Calculated properties

ωB97M-V/SMD//B3LYP-D4 predicts that the SiF$_{2}$-Si + HF reaction in water (Si–Si cleavage, (100)-like edge of the H-capped Si10 cage) (microsolvated by 3 extra waters, 1 mol/L etchant, associative route) (remark: this method missed its lab check; B3LYP-D4 and ωB97M-V disagree, so the saddle may be misplaced) has an activation free energy at 25 °C (largest rise from the reactants or any earlier minimum) of 58.2 kJ mol⁻¹, a log10 of the Eyring rate constant per bond (s⁻¹) at 25 °C and 1 M etchant of 2.6 and a log k$_{2}$ (Eyring, per bond, k$_{2}$ in M⁻¹ s⁻¹, 25 °C, infinite dilution) of 2.6. ωB97M-V/C-PCM//B3LYP-D4 gives the aqueous oxidation of the Si-Ge bond of Si(OSiH3)2(GeH3)-GeH3 (a cluster model of SiGe under its native oxide) by H2O2 (3 further explicit waters, etchant at 1 mol/L, multistep oxidation) (remark: this method missed its lab check; ωB97M-V's barriers for Ge and SiGe are far above those from measured etch rates) an activation free energy at 25 °C (largest rise from the reactants or any earlier minimum) of 111.3 kJ mol⁻¹ and a log10 of the Eyring rate constant per bond (s⁻¹) at 25 °C and 1 M etchant of -6.7. LC-ωPBE-D3(BJ)/SMD//B3LYP-D4 predicts that the aqueous Ge(OH)$_{3}$-OSiH$_{3}$ + HBr reaction (Ge–O cleavage, SiGe oxide cluster model) (with 3 extra water molecules treated explicitly, 1 mol L⁻¹ preassembled etchant, via an associative pathway) (remark: this method missed its lab check) has an activation free energy at 25 °C (largest rise from the reactants or any earlier minimum) of 50.9 kJ mol⁻¹ and a log10 k (Eyring, per bond, k in s⁻¹, 25 °C, 1 M preassociated etchant) of 3.9. ωB97M-V/SMD//B3LYP-D4 gives OH⁻-induced splitting of the B–O bond in the borosilicate glass model BF$_{2}$-OSi(OH)$_{3}$ under aqueous conditions (extra explicit waters: 3, etchant: 1 M, mechanism: associative, path: alternative to the lowest found) (remark: this method missed its lab check; rough, as a constrained structure stands in for a saddle) an activation free energy at 25 °C (largest rise from the reactants or any earlier minimum) of 98.5 kJ mol⁻¹. r2SCAN-D4/SMD//B3LYP-D4 predicts that Ga–As bond scission in Ga(OH)$_{2}$(H$_{2}$O)-AsH$_{2}$, a molecular model of GaAs, via acidic hydrolysis with H$_{3}$O⁺ in water (hydrolysis in 1 M etchant with 6 extra explicit solvent waters) (remark: this method missed its lab check; the metal has fewer neighbors than in many solids, so may react far more easily than its film; the metal may hold too few waters; ωB97M-V's barriers on metals are below measured ones) has an activation free energy at 25 °C (largest rise from the reactants or any earlier minimum) of 65.3 kJ mol⁻¹ and a log10 of the Eyring rate constant per bond (s⁻¹) at 25 °C and 1 M etchant of 1.4. ωB97M-V/SMD//B3LYP-D4 predicts that the aqueous cleavage of the Si-F bond of Si(SiH3)3-F (a cluster model of silicon after a halogen's etch) by water (helped by F⁻) (3 further explicit waters, etchant at 1 mol/L, an alternative to the lowest path found, direct path with no adduct) (remark: this method missed its lab check) has an activation free energy at 25 °C (largest rise from the reactants or any earlier minimum) of 60.6 kJ mol⁻¹. PBE0-D3(BJ)/SMD//B3LYP-D4 predicts that Ge–O scission by HF$_{2}$⁻(aq) in the GeF$_{3}$-OSiH$_{3}$ cluster representing the oxide of SiGe (microsolvated by 3 extra waters, 1 mol/L etchant, associative route) (remark: this method missed its lab check) has an activation free energy at 25 °C (largest rise from the reactants or any earlier minimum) of 43.4 kJ mol⁻¹ and a log10 of the Eyring rate constant per bond (s⁻¹) at 25 °C and 1 M etchant of 5.2. ωB97M-V/C-PCM//B3LYP-D4 predicts that cleavage of the Si–O bond in Si(OSiH$_{3}$)$_{2}$(CH$_{3}$)-OSiH$_{3}$, a molecular model of low-k organosilicate glass, by aqueous HF + H$_{3}$O⁺ (3 additional explicit water molecules, 1 M preassociated etchant, alternative associative pathway, not the lowest path found) (remark: this method missed its lab check) has an activation free energy at 25 °C (largest rise from the reactants or any earlier minimum) of 100.0 kJ mol⁻¹. ωB97M-V/SMD//B3LYP-D4 gives Sc-N bond breaking by HF$_{2}$⁻(aq) in ScN modeled as a Sc(OH)$_{2}$(H$_{2}$O)-NHSc(OH)$_{2}$(H$_{2}$O) cluster (3 additional explicit H₂O, etchant at 1 mol L⁻¹, path starting with binding of the new group at the metal center) (remark: this method missed its lab check; the metal has fewer neighbors than in many solids, so may react far more easily than its film; the metal may hold too few waters; ωB97M-V's barriers on metals are below measured ones; forms with a further bridge, which can be much lower, were left out) an activation free energy at 25 °C (largest rise from the reactants or any earlier minimum) of 51.8 kJ mol⁻¹ and a log10 of the Eyring rate constant per bond (s⁻¹) at 25 °C and 1 M etchant of 3.7. ωB97M-V/C-PCM//B3LYP-D4 predicts that Si–O scission (cluster: Si(OSiH$_{3}$)(CH$_{3}$)$_{2}$-OSiH$_{3}$, model for: low-k SiCOH, etchant: aq. F⁻) (with 3 extra water molecules treated explicitly, 1 mol L⁻¹ etchant, direct pathway involving no adduct) (remark: this method missed its lab check; a lower path may exist) has an activation free energy at 25 °C (largest rise from the reactants or any earlier minimum) of 131.3 kJ mol⁻¹ and a log10 of the Eyring rate constant per bond (s⁻¹) at 25 °C and 1 M etchant of -10.2. ωB97M-V/C-PCM//B3LYP-D4 gives the cleavage of the Si–O bond by H$_{2}$O$_{2}$ (O–O bond retained) in water for the Si(OSiH$_{3}$)$_{3}$-OH cluster model of SiO$_{2}$ (microsolvated by 3 extra waters, 1 mol/L etchant, associative route) (remark: this method missed its lab check) an activation free energy at 25 °C (largest rise from the reactants or any earlier minimum) of 94.9 kJ mol⁻¹ and a log10 of the Eyring rate constant per bond (s⁻¹) at 25 °C and 1 M etchant of -3.8. ωB97M-V/SMD//B3LYP-D4 gives aqueous silicon–silicon bond oxidation in the SiH$_{2}$(OH)–SiH$_{3}$ cluster model of Si with peracetic acid as the oxidizer (with 3 extra water molecules treated explicitly, 1 mol L⁻¹ etchant, oxidation via a multistep mechanism) (remark: this method missed its lab check) an activation free energy at 25 °C (largest rise from the reactants or any earlier minimum) of 84.6 kJ mol⁻¹, a log10 of the Eyring rate constant per bond (s⁻¹) at 25 °C and 1 M etchant of -2.0 and a log k$_{2}$ (Eyring, per bond, k$_{2}$ in M⁻¹ s⁻¹, 25 °C, infinite dilution) of -2.0. ωB97M-V/C-PCM//B3LYP-D4 predicts that Si–Si bond scission by HF$_{2}$⁻ in water for the silicon model cluster Si(OH)$_{3}$–SiH$_{3}$ (microsolvated by 4 extra waters, 1 mol/L etchant, associative route) (remark: this method missed its lab check) has an activation free energy at 25 °C (largest rise from the reactants or any earlier minimum) of 45.2 kJ mol⁻¹ and a log10 of the Eyring rate constant per bond (s⁻¹) at 25 °C and 1 M etchant of 4.9. ωB97M-V/SMD//B3LYP-D4 gives the aqueous cleavage of the Si-N bond of Si(OH)3-NHSiH3 (a cluster model of silicon nitride) by H2O2 (keeping its O-O bond) (microsolvated by 3 extra waters, 1 mol/L etchant, associative route) (remark: this method missed its lab check; ωB97M-V's Si-N barriers are far below those from measured etch rates) an activation free energy at 25 °C (largest rise from the reactants or any earlier minimum) of 90.4 kJ mol⁻¹, a log10 of the Eyring rate constant per bond (s⁻¹) at 25 °C and 1 M etchant of -3.0 and a log k$_{2}$ (Eyring, per bond, k$_{2}$ in M⁻¹ s⁻¹, 25 °C, infinite dilution) of -3.0. PBE0-D3(BJ)/SMD//B3LYP-D4 predicts that Si-O bond breaking by OH⁻(aq) in SiO$_{2}$ modeled as a Si(OSiH$_{3}$)(OH)F-OSiH$_{3}$ cluster (microsolvated by 3 extra waters, 1 mol/L etchant, associative route) (remark: this method missed its lab check) has an activation free energy at 25 °C (largest rise from the reactants or any earlier minimum) of 63.4 kJ mol⁻¹ and a log10 of the Eyring rate constant per bond (s⁻¹) at 25 °C and 1 M etchant of 1.7. ωB97M-V/SMD//B3LYP-D4 gives aqueous-phase Si–Ge bond scission in the SiGe cluster model SiH$_{2}$(GeH$_{3}$)-GeH$_{3}$ by HF in the presence of HCl (extra explicit H2O: 3, etchant: 1 mol/L, preassociated, pathway: direct, no adduct) (remark: this method missed its lab check; ωB97M-V's barriers for Ge and SiGe are far above those from measured etch rates) an activation free energy at 25 °C (largest rise from the reactants or any earlier minimum) of 116.1 kJ mol⁻¹ and a log10 k (Eyring, per bond, k in s⁻¹, 25 °C, 1 M preassociated etchant) of -7.5. ωB97M-V/C-PCM//B3LYP-D4 gives the aqueous cleavage of the Si-Si bond of SiH2(OH)-Si(SiH3)3 (a cluster model of silicon) by F⁻ (3 further explicit waters, etchant at 1 mol/L, associative path) (remark: this method missed its lab check; B3LYP-D4 and ωB97M-V disagree, so the saddle may be misplaced) an activation free energy at 25 °C (largest rise from the reactants or any earlier minimum) of 50.0 kJ mol⁻¹ and a log10 of the Eyring rate constant per bond (s⁻¹) at 25 °C and 1 M etchant of 4.0. ωB97M-V/C-PCM//B3LYP-D4 predicts that the reaction of the HF$_{2}$⁻ ion with GeH(SiH$_{3}$)F-H (a cluster model of SiGe) in water that breaks the Ge-H bond (adduct-free direct alternative to the lowest reaction path identified, at 1 M etchant with 3 more explicit waters) (remark: this method missed its lab check; ωB97M-V's barriers for Ge and SiGe are far above those from measured etch rates) has an activation free energy at 25 °C (largest rise from the reactants or any earlier minimum) of 123.4 kJ mol⁻¹. r2SCAN-D4/SMD//B3LYP-D4 predicts that Si-N bond scission by aqueous H$_{3}$PO$_{4}$ in SiF$_{3}$-NHSiH$_{3}$ (a model cluster for Si3N4) (microsolvated by 3 extra waters, 1 mol/L etchant, associative route) (remark: this method missed its lab check; ωB97M-V's Si-N barriers are far below those from measured etch rates) has an activation free energy at 25 °C (largest rise from the reactants or any earlier minimum) of 38.8 kJ mol⁻¹ and a log10 of the Eyring rate constant per bond (s⁻¹) at 25 °C and 1 M etchant of 6.0. ωB97M-V/C-PCM//B3LYP-D4 predicts that the aqueous cleavage of the Si-O bond of Si(OH)3-OSi(OH)3 (a cluster model of SiO2) by HF with HCl (3 further explicit waters, etchant at 1 mol/L, its parts already together, an alternative to the lowest path found, associative path) (remark: this method missed its lab check) has an activation free energy at 25 °C (largest rise from the reactants or any earlier minimum) of 56.7 kJ mol⁻¹. ωB97M-V/SMD//B3LYP-D4 gives Si-N bond scission by aqueous H$_{3}$PO$_{4}$ in SiF$_{3}$-NH$_{2}$ (a model cluster for Si3N4) (microsolvated by 3 extra waters, 1 mol/L etchant, associative route) (remark: this method missed its lab check; another path, with a much lower barrier, may be taken instead; ωB97M-V's Si-N barriers are far below those from measured etch rates) an activation free energy at 25 °C (largest rise from the reactants or any earlier minimum) of 67.2 kJ mol⁻¹ and a log10 of the Eyring rate constant per bond (s⁻¹) at 25 °C and 1 M etchant of 1.0. LC-ωPBE-D3(BJ)/SMD//B3LYP-D4 predicts that Ti–O bond scission in Ti(OH)$_{3}$-OTi(OH)$_{3}$, a molecular model of TiO$_{2}$, via acidic hydrolysis with H$_{3}$O⁺ in water (hydrolysis in 1 M etchant with 3 extra explicit solvent waters) (remark: this method missed its lab check; the metal has fewer neighbors than in many solids, so may react far more easily than its film; the metal may hold too few waters; ωB97M-V's barriers on metals are below measured ones; forms with a further bridge, which can be much lower, were left out) has an activation free energy at 25 °C (largest rise from the reactants or any earlier minimum) of 44.8 kJ mol⁻¹ and a log10 of the Eyring rate constant per bond (s⁻¹) at 25 °C and 1 M etchant of 4.9. LC-ωPBE-D3(BJ)/SMD//B3LYP-D4 predicts that the aqueous oxidation of the Si-Si bond of SiH2(OH)-Si(SiH3)2GeH3 (a cluster model of SiGe) by peracetic acid (3 additional explicit water molecules, 1 M etchant, single-step oxidation, alternative to the lowest pathway found) (remark: this method missed its lab check) has an activation free energy at 25 °C (largest rise from the reactants or any earlier minimum) of 108.0 kJ mol⁻¹. DLPNO-CCSD(T)/CBS//B3LYP-D4 plus ωB97M-V/SMD solvation gives the hydrolysis of the Si–C bond in Si(OH)$_{3}$-CH$_{2}$SiH$_{3}$ (a cluster model of SiC or SiCO) by water in aqueous solution (3 further explicit waters, in pure water, an alternative to the lowest path found, dissociative path) (remark: this method missed its lab check) an activation free energy at 25 °C (largest rise from the reactants or any earlier minimum) of 212.5 kJ mol⁻¹.